DFT results

At the PBE level, monoclinic RhSi [P21/c] ((100) biaxial strain, ε = -0.5%) shows an energy relative to the unstrained cell of 0.819 meV/atom and a mean in-plane stress, positive in tension of -1.844 GPa.

At the LDA level, tetragonal Cu2O4Si [I41/amd] shows a density of states within about 0.4 eV of the Fermi level of 0.594 states/eV per atom and a largest spin moment on one atom of 0.000 μB.

At the PBE level, orthorhombic Si4Ta3Zr [Pmm2] (at 8 GPa) shows a density of states within about 0.2 eV of the Fermi level of 0.402 states/eV per atom.

At the PBE level, tetragonal CuIn8Mn2Zn [P422] shows a density of states within about 0.4 eV of the Fermi level of 0.564 states/eV per atom, a spin polarisation near the Fermi level of -1.29 % and a largest spin moment on one atom of 3.079 μB.

At the PBEsol level, In2AlGaP4 [P3m1] shows a formation energy of -0.31 eV per atom.

At the r2SCAN level, hexagonal PtTe [P63/mmc] (remark: doubtful: it includes the strain energy of another functional's geometry) shows an energy relative to the R-3m structure of 193.4 meV/atom.

According to PBE+D3(BJ), orthorhombic CrO3 [Ama2] (remark: doubtful) has an electron effective mass of 6.75 electron masses.

According to PBE, ScInAlN3 [Cm] (-3.6% biaxial strain in the (001) plane) (remark: doubtful) has an electron effective mass of 0.49 electron masses.

According to PET-OMat-S (machine-learned potential), hexagonal As2CrMnNi2 [P-62m] has a volume of 13.3 Å³ per atom.

At the EAM (force field) level, WMo [Amm2] (-1.5% uniaxial strain along [010]) shows a volume of 15.7 Å³ per atom.

At the PET-OMat-S (machine-learned potential) level, trigonal MgN2Sn [P3m1] shows an elastic constant C44 of 50.10 GPa, a Poisson's ratio (Hill average) of 0.273, a longitudinal speed of sound in a polycrystal of 6.228 km/s, a transverse speed of sound in a polycrystal of 3.482 km/s and an elastic Debye temperature of 473.7 K.

According to PBE, orthorhombic Li4OS3Zr [Cmc21] (uniaxial strain ∥ [100]: +1.6%) (remark: doubtful) has an electron effective mass of 1.80 electron masses.

At the vdW-DF-C09 level, Cd4HgTe5 [Cm] shows a formation energy of -0.19 eV per atom.

At the PBEsol level, cubic F3HgMg [Pm-3m] shows a density of states within about 0.2 eV of the Fermi level of 0.416 states/eV per atom.

According to TPSS, orthorhombic HfO7Sc2Zr [Cmc21] has a calculated band gap of 3.12 eV.

According to PBE, Ga5PAs2Sb2 [R3m] (at 4.5 GPa) has a volume of 23.8 Å³ per atom.